DFT results

iridium (Ir) in Fm-3m, no. 225, Al randomly substituted for Ir, N_defects/N_sites = 5.8/100
functional: DFT-PBEsol
rms displacement u_rms of atoms from their lattice sites: 0.02 angstrom
largest principal strain against the perfect crystal at equal volume (in any cell, uncertain by up to 2 points): 0.1 %

ditungsten nitride (W2N) in I41/amd, no. 141, H randomly substituted for N, c = 6.2/100 per lattice site, or 19% relative to N sites only
functional: DFT-PBEsol
rms displacement u_rms of atoms from their lattice sites: 0.07 angstrom
largest principal strain against the perfect crystal at equal volume (in any cell, uncertain by up to 2 points): 1.5 %

nickel monosilicide (NiSi) in Pnma, no. 62, C atoms dispersed at random in the lattice interstices, 12.0 for every 100 sites of the host lattice, starting from the site picked by a density functional theory search
functional: DFT-PBEsol
remark: the interstitials may not be on their most stable site; a cell changed shape, which a film might not allow; not fully relaxed
rms displacement u_rms of atoms from their lattice sites: 0.29 angstrom
largest principal strain against the perfect crystal at equal volume (in any cell, uncertain by up to 2 points): 5.8 %
average interstitial–Si coordination number: 2.8
average interstitial–Ni coordination number: 3

OsAl in Pm-3m, no. 221, Al randomly substituted for Os, c = 6.1/100 per lattice site, or 12% relative to Os sites only
functional: DFT-PBEsol
rms displacement u_rms of atoms from their lattice sites: 0.11 angstrom
largest principal strain against the perfect crystal at equal volume (in any cell, uncertain by up to 2 points): 0.6 %